{"formula": "Al8As3N5", "sg": "No. 119", "xc": "r2SCAN+rVV10", "remark": "doubtful: it includes the strain energy of another functional's geometry", "energy relative to the composition-weighted average of AlAs and AlN in their F-43m forms [meV per atom]": 433.7}